DFT results

compound; space group; case; theory; strain energy Es [meV/atom]; mean in-plane normal stress in the tension-positive convention [GPa]
beta-Si3N4; P63/m; -0.8% biaxial strain in the (0001) plane; r²SCAN; 2.477; -4.805